According to DFT (PBEsol), Ga3ScO6 [R3] (R3 order with 39% unlike pairs) has a theoretical band gap of 3.17 eV. At the DFT-LDA level, a sheet of SnS2 (+3% biaxial strain in its plane) shows a theoretical band gap of 1.55 eV.